With HSE06 on r²SCAN geometries, we obtain for a Ga atom (neighbours O at 1.84, 1.84, 1.85 and 1.87 Å; nearest metal Zn at 2.95 Å; 2.94 Å from the defect) at interstitial H (charge 0; as H on metal; nearest metals Zn at 1.8 Å, Zn at 1.8 Å, Ga at 2.9 Å, Ga at 2.9 Å and Zn at 3.2 Å) in amorphous In-Ga-Zn oxide (In:Ga:Zn = 1:3:6) (remark: a learned potential made the glass; the structure isn't a minimum in HSE06; this form is never the stable one in HSE06) a net s spin on the atom (in its PAW sphere) of -0.002 electrons, a net p spin on the atom (in its PAW sphere) of -0.003 electrons and a net d spin on the atom (in its PAW sphere) of 0.002 electrons.
Calculations on the gas-phase dissociative ionization e⁻ + SnCl(NMe2) → SnCl + NMe2⁺ + 2 e⁻ with CCSD(T)//ωB97X-D3(BJ) (remark: not checked against measurements; a ground state's spin is unsure; the ion is taken intact, though it has a lower isomer) yield a thermochemical threshold energy at 0 K of 11.82 eV.
With scalar-relativistic CCSD(T), we obtain for a two-atom system of uncharged Mo and Ta in free space (lowest electronic state found, head-on collision, by centre-of-mass energy) (remark: not checked against measurements; lacks spin-orbit coupling, which matters here; less sure, as one determinant describes the pair poorly) a distance of closest approach (at 1 eV) of 1.663 Å, a distance of closest approach (at 3 eV) of 1.616 Å, a distance of closest approach (at 10 eV) of 1.508 Å and a distance of closest approach (at 30 eV) of 1.356 Å.
With r2SCAN, we obtain for Ta at the Σ3 (110) twist grain boundary in bcc Mo (most stable site, one solute atom per 0.84 nm²) a shortest Ta-Mo distance from the solute of 2.76 Å, a Bader charge of the Ta solute of 0.61 e and a Voronoi volume of the Ta solute of 16.5 Å³.